crystal & symmetry & case & method & remark & result \\
\hline
Ti$_2$NiAl & I4/mmm & neutral nickel vacancy (V$_{\mathrm{Ni}}$), 32-atom supercell, elemental reference states & r2SCAN meta-GGA & - & formation energy 1.28 eV \\
Ba$_2$Pt$_6$AlP (11-20) & R-3m & slab thickness = 13.1 Å & r2SCAN meta-GGA & - & work function φ 4.29 eV \\
IrRh$_8$ (001) & I4/mmm & slab thickness = 7.6 Å & mTASK & - & electronic density of states near the Fermi level (within about 0.2 eV) 1.744 states/eV per atom \\
Ag$_3$Cu$_2$Al$_3$ & P3m1 & - & HSE06 hybrid DFT & doubtful: it includes the strain energy of another functional's geometry & E$_f$ 0.01 eV atom⁻¹ \\
BaOsF$_6$ (11-20) & R-3 & slab thickness = 7.5 Å & r2SCAN+D3(BJ)-ATM & - & net magnetic moment μ 0.25 μB per atom \\
Mg$_2$Ge$_3$O$_8$ & C2/m & - & HSE06 hybrid DFT & - & atomic volume 10.3 Å³ per atom \\
Zr$_2$O (001) & P4$_2$/mnm & slab thickness = 6.5 Å & r2SCAN meta-GGA & - & average nearest-neighbor distance ⟨d$_{NN}$⟩ 2.137 Å; distance between the top and bottom atomic planes of the slab 4.921 Å; minimum interatomic distance 2.054 Å \\
TiSi2-type RuAl$_2$ (001) & - & slab thickness = 8.8 Å & rSCAN & - & work function φ 4.60 eV \\